Simulation summary

Calculations on the reaction CH3CH2OH* → CH2CH2OH* + H* on Ru(0001) precovered with 9.8 O per nm² (1.02 nm² cell) with harmonic transition-state theory on rev-vdW-DF2 (remark: this method missed its lab check on clean surfaces' barriers) yield a log10 of the rate constant of the forward reaction in s⁻¹ at 200 °C of 3.0, a log10 of the rate constant of the forward reaction in s⁻¹ at 300 °C of 4.5, a log10 of the rate constant of the forward reaction in s⁻¹ at 400 °C of 5.6 and a log10(k_rev/s⁻¹) at 300 °C, per site at unit coverages of 10.5. With harmonic transition-state theory on RPBE//rev-vdW-DF2, we obtain for the reaction hfac* + HCOOH* → Hhfac* + HCOO* on Rh(100) (Hhfac: hexafluoroacetylacetone (enol), hfac: hexafluoroacetylacetonate) (remark: a lower minimum lies just before the saddle) a log10 of the site-normalized forward rate constant in s⁻¹ at unit coverages, 200 °C of 11.2, a log10 of the site-normalized forward rate constant in s⁻¹ at unit coverages, 300 °C of 11.3 and a log10 of the site-normalized forward rate constant in s⁻¹ at unit coverages, 400 °C of 11.3. Calculations on O split-off from the MoO₂(acac)2 adsorbate, leaving MoO(acac)2* and O*, on Mo(110) precoated with 4.6 H per square nanometre (1.75 nm² cell, acac: acetylacetonate) with harmonic transition-state theory on RPBE//rev-vdW-DF2 (remark: an adsorbed state may be short-lived; may be too fast, as any rise to the separated fragments isn't counted) yield a log10 of the rate constant of the forward reaction in s⁻¹ at 200 °C of 10.2, a log10 of the rate constant of the forward reaction in s⁻¹ at 300 °C of 10.7 and a log10 of the rate constant of the forward reaction in s⁻¹ at 400 °C of 11.0. With harmonic transition-state theory on RPBE//rev-vdW-DF2, we obtain for Ir(CH₂CHCH₂)(CO)₃* → Ir(CH₂CHCH₂)(CO)₂* + CO* on NH-precovered Ir(111) (5.6 NH/nm²) (slab cell with a surface area of 1.61 nm²) (remark: a bond is so stretched that an adsorbate may be little more than its pieces; a ligand is bound by another atom than usual; the layer rearranges into a higher form than its reference, and a lower one may exist; an adsorbed state may be short-lived; the layer has a lower arrangement that the search missed; the search may have missed a lower arrangement of the layer; may be too fast, as any rise to the separated fragments isn't counted) a log10 of the rate constant of the forward reaction in s⁻¹ at 200 °C of 12.3, a log10 of the rate constant of the forward reaction in s⁻¹ at 300 °C of 12.3 and a log10 of the rate constant of the forward reaction in s⁻¹ at 400 °C of 12.4.